Simulation summary

Crystal & Space group & Case & Functional & Result \\
\hline
Al$_{2}$BeSe$_{4}$ & I$\bar{4}$, No. 82 & - & DFT (PBEsol) & energy of formation -0.81 eV/atom \\
PtBaSeO$_{6}$ & P312, No. 149 & at the lattice parameters of BaPtTeO$_{6}$ & HSE06 hybrid DFT & theoretical smallest direct gap 3.338 eV \\
Sn$_{3}$Si$_{2}$Ge & Imm2, No. 44 & -1.5% biaxial strain parallel to (001) & GFN1-xTB (tight binding) & volume 27.2 Å³/atom \\
tetragonal yttrium disilicide & - & -1.5% biaxial strain parallel to (110) & optB88-vdW & density of states within about 0.2 eV of the Fermi level 0.386 states/eV per atom; energy relative to the unstrained cell 5.107 meV/atom; mean in-plane stress, positive in tension -2.819 GPa \\